Computed values

Within r2SCAN+rVV10, WCl5 adsorbed on the clean Cu(111) surface (molecular adsorption, coverage 1.14 nm⁻²) is found to have a surface distortion energy of 0.17 eV, a deformation energy of the adsorbate of 1.87 eV, an interaction energy of the deformed adsorbate and surface of -4.84 eV, a nonlocal correlation contribution to the adsorption energy (dispersion) of -0.82 eV, a ΔE_ZPE on adsorption of 0.00 eV and a largest harmonic wavenumber of the adsorbed species of 357 cm^-1.